Computed values

thorium monosilicide (Cmcm, orthorhombic) was studied in r2SCAN+rVV10, where its bulk elastic modulus equals 103 GPa.
Within r2SCAN+rVV10, GaCH3Te (P312, trigonal) is found to have an E_f of -0.28 eV atom⁻¹.
TaVCo (Amm2, orthorhombic) was studied in DFT-r2SCAN, where its E_f equals -0.16 eV atom⁻¹.
Within DFT-r2SCAN, LiAlC(101) surface (P4/nmm, tetragonal) (remark: perhaps lowered by a distortion) is found to have a surface formation energy of 1.07 J/m2.
Within r2SCAN+D4, Y2Cu2O2(OH)SeS (R3m) is found to have a ρ_calc of 5.25 g/cm³, an energy relative to the most stable decomposition products of 38 meV/atom and an electronic density of states at the Fermi level N(E_F) of 0.26 per eV per atom.
Within DFT-r2SCAN, MnHfTe (P4/nmm, tetragonal) (remark: the magnetic order is undecided) is found to have a total magnetic moment per atom of 0.95 Bohr magnetons per atom.
Within DFT-HSE06, HfAuAl (F-43m) is found to have a calculated electronic band gap of 0.94 eV.
Within r2SCAN+rVV10, KHTe2O6F2 (P1, triclinic) is found to have a STH binding energy of 1.41 eV and a hole polaron level depth (ε_pol − E_VBM) of 2.95 eV.
Within DFT-PBEsol, Mn4ScN5(011) surface (Immm, orthorhombic) is found to have a work function Φ of 4.61 eV.
Within r2SCAN+rVV10, HfSe2S(101) surface (P21/m, monoclinic) is found to have a surface formation energy of 0.36 J/m2.
Within DFT-r2SCAN, Zr3Te (I-4) is found to have a shear modulus of 43 GPa and a modulus of elasticity of 114 GPa.
Within r2SCAN+rVV10, La4Pd2HfTe8 (I-4, tetragonal) is found to have an average volume per atom of 30.1 Å3/atom.
V3Cu4 (Fmmm, orthorhombic) was studied in DFT-PBEsol, where its average volume per atom equals 12.0 Å3/atom.
Within DFT-r2SCAN, GaAl2GeSiAs3 (R3m, rhombohedral) is found to have a calculated direct gap E_g^dir of 1.45 eV.
GdLuGaAlO6 (P21, monoclinic) was studied in DFT-HSE06 (remark: the magnetic order is undecided), where its total magnetic moment per atom equals 0.00 Bohr magnetons per atom.
Within DFT-r2SCAN, Cu5Hg2BeGe2Te10 (I-42m, tetragonal) is found to have a bulk elastic modulus of 53 GPa.
Within DFT-r2SCAN, MnCo4Al5(120) surface (P4/m, tetragonal) is found to have a surface formation energy of 2.11 J/m2.
Zr2Ni3Si5 (Ibam, orthorhombic) was studied in DFT-r2SCAN, where its E_f equals -0.69 eV atom⁻¹.
Within DFT-r2SCAN, AgCu2TaSe4 (P-42m, tetragonal) is found to have a shear modulus of 18 GPa and a modulus of elasticity of 45 GPa.
Within RPBE, V5O4(010) surface (C2/m, monoclinic) is found to have a RPBE-calculated nitrogen adsorption energy ΔE_N* of -2.07 eV.
Within DFT-r2SCAN, Mn8CoNiPt6 (Fmm2) is found to have a total magnetic moment per atom of 0.04 Bohr magnetons per atom.
Rh3Ga4(101) surface (P4/mmm, tetragonal) was studied in r2SCAN+rVV10, where its work function Φ equals 4.65 eV.
Within DFT-HSE06, Ca9Sc2O12 (Cmcm) is found to have a calculated electronic band gap of 5.03 eV.
Within DFT-r2SCAN, Mn2Fe5AuN7 (R3m, rhombohedral) (remark: the magnetic order is undecided) is found to have a total magnetic moment per atom of 0.59 Bohr magnetons per atom.
magnesium fluoroborate(001) surface (C2/m, monoclinic) was studied in r2SCAN+rVV10, where its E_vac − E_VBM equals 11.17 eV.
Within r2SCAN+rVV10, Bi3B4Br5(010) surface (P1, triclinic) (remark: perhaps lowered by a distortion) is found to have a surface formation energy of 0.33 J/m2.
Within HSEsol, Cs2PtBr2Cl4 (I4/mmm, tetragonal) is found to have a calculated direct gap E_g^dir of 2.94 eV, a ρ_calc of 4.54 g/cm³ and an energy relative to the most stable decomposition products of 3 meV/atom.
chalcopyrite-type BeSiP2 (compare: mixture) was studied in DFT (LDA), where its volume in the local-density approximation equals 16.14 Å3/atom and its LDA formation energy equals -0.396 eV atom⁻¹.
Sc6Ta3C8Br (P-3m1, trigonal) was studied in DFT-r2SCAN, where its ρ_calc equals 7.05 g/cm³, its energy relative to the most stable decomposition products equals 143 meV/atom, its atomisation energy per atom equals 6.89 eV atom⁻¹ and its electronic density of states at the Fermi level N(E_F) equals 0.56 per eV per atom.
MnCu7 (Fm-3m) was studied in DFT-r2SCAN, where its elongation of the Wulff polyhedron equals 1, its flatness of the Wulff polyhedron equals 1, its relative area of the most exposed facet family in the Wulff construction equals 57 %, its Wulff-averaged surface energy equals 1.57 J/m2, its formation energy of a 5 nm nanoparticle equals 0.164 eV atom⁻¹ and its Wadell sphericity of the Wulff polyhedron equals 0.94.
Within DFT-r2SCAN, Nb8O9N7 (P1, triclinic) is found to have an E_f of -2.09 eV atom⁻¹.
BaHfN2 (P4/nmm, tetragonal) was studied in DFT-r2SCAN, where its shear modulus equals 44.9 GPa and its modulus of elasticity equals 119 GPa.